First-principles data

| compound | space group | system | method | result |
|---|---|---|---|---|
| L12 AgPt3 | Pm-3m, no. 221 | uniaxial strain ∥ [001]: -1.5% | r2SCAN | mass density 18.40 g cm⁻³; ⟨dNN⟩ 2.797 Å; shortest bond length from Ag to its first coordination sphere 2.797 Å; maximum first-shell bond length around silver 2.827 Å; mean ε_trans 0.645 % |
| Al5AsSb4 | R3m, no. 160 | - | PBEsol | mass density 4.129 g cm⁻³; ⟨dNN⟩ 2.605 Å; a-axis lattice constant 4.295 Å; c lattice constant 52.63 Å; ⟨dNN⟩ (Al site, 4-fold coordination) 2.632 Å |